Calculated properties

When Na2Mn2Br7 (space group C2/m, monoclinic) is calculated with HSE, the calculated minimum vertical gap between the valence and conduction bands is 0.90 eV.

We ran r²SCAN+U on SrGeMoO5 (space group C2/c, monoclinic) (remark: elastically unstable) and found that its elastic constant C44 is -0.5 GPa, its elastic constant C55 is 83.0 GPa, its elastic constant C66 is 38.7 GPa, its elastic constant C15 is 44.0 GPa, its elastic constant C25 is 18.9 GPa and its elastic constant C35 is -27.4 GPa.

When Sr6N3Cl2F (space group P-3m1, trigonal) is calculated with r²SCAN, the hull distance is 3 meV/atom, the E_coh per atom is 4.19 eV per atom and the crystallographic density Dx is 4.22 g/cm3.

We ran r²SCAN on K2Ca2WO6 (space group C2/m, monoclinic) and found that its number of 3p electrons per potassium atom in filled states is 6.0, its potassium 3p band centre (filled states only, valence band top at zero) is -12.13 eV, its number of 5d electrons per tungsten atom in filled states is 3.1, its tungsten 5d band centre (filled states only, valence band top at zero) is -3.65 eV, its number of 2p electrons per oxygen atom in filled states is 5.1 and its oxygen 2p band centre (filled states only, valence band top at zero) is -1.62 eV.

When PdPt6Sn (space group P4/mmm, tetragonal) is calculated with r²SCAN, the density of states at the Fermi energy is 1.03 per eV per atom.

When La2MgNi4As3 (space group P-4m2, tetragonal) is calculated with r²SCAN, the spectral reflectance R(λ) at 450 nm is 45 %, the spectral reflectance R(λ) at 550 nm is 47 %, the spectral reflectance R(λ) at 633 nm is 45 % and the spectral reflectance R(λ) at 650 nm is 44 %.

When YIrCuGe2 (space group I-4m2, tetragonal) is calculated with r²SCAN, the interband contribution to ε2 at 0.5 eV is 56, the interband contribution to ε2 at 0.75 eV is 46, the interband contribution to ε2 at 1 eV is 39, the interband contribution to ε2 at 1.25 eV is 20, the interband contribution to ε2 at 1.5 eV is 15 and the interband contribution to ε2 at 2 eV is 10.

When Li3GdAt6 (space group C2) is calculated with r²SCAN+rVV10, the magnitude of ms(Gd) with SOC is 6.99 μB and the spin contribution to the total magnetic moment with SOC is 6.99 μB per formula unit.

We ran r²SCAN on CaAu3Ge2 (space group C2/m) and found that its principal EFG component Vzz at the Ca site is 1.53 ×10²¹ V/m², its calcium electric field gradient (EFG) asymmetry parameter is 0.18, its magnitude of e²qQ/h at the Ca site is 1.51 MHz and its highest NQR transition frequency for Ca is 0.323 MHz.

When C6H14O6 (space group P21) is calculated with r²SCAN+rVV10, the K0 is 24 GPa.

When SrRhPdGe2 (space group I-4m2) is calculated with r²SCAN, the principal EFG component Vzz at the Pd site is 3.19 ×10²¹ V/m², the palladium electric field gradient (EFG) asymmetry parameter is 0.00, the magnitude of e²qQ/h at the Pd site is 50.8 MHz, the highest NQR transition frequency for Pd is 15.2 MHz, the principal EFG component Vzz at the Ge site is 5.98 ×10²¹ V/m² and the germanium electric field gradient (EFG) asymmetry parameter is 0.79.

We ran r²SCAN+rVV10 on Ta2VTe6 (space group C2/m, monoclinic) and found that its Ta 5d PDOS at EF (states/eV/Ta atom) is 0.36, its V 3d PDOS at EF (states/eV/V atom) is 0.21, its Te 5s PDOS at EF (states/eV/Te atom) is 0.005 and its Te 5p PDOS at EF (states/eV/Te atom) is 0.15.

We ran r²SCAN+U+rVV10 shifted to the HSE06 gap on CuFeBr4 (space group I-4, tetragonal) and found that its long-wavelength index of refraction is 2.24, its electronic dielectric constant is 5.03, its n(589 nm) is 3.21, its static electronic birefringence is 0.139, its optical anisotropy Δn (589 nm) is 0.592 and its direct-transition absorption onset at α = 1 × 10⁴ cm⁻¹ is 2.12 eV.

We ran r²SCAN on Ca2Pt3AuGe4 (space group P-4m2) and found that its total DOS at the Fermi energy calculated with SOC is 0.36 per eV per atom.

When Mg6MnO8 (space group Fm-3m, cubic) is calculated with r²SCAN+U, the me* is 2.20 m_e.

When V3Rh3Pd2 (space group Pmmm, orthorhombic) is calculated with r²SCAN, the ⟨q_Bader⟩(V) is 1.11 e, the ⟨q_Bader⟩(Rh) is -0.63 e and the ⟨q_Bader⟩(Pd) is -0.73 e.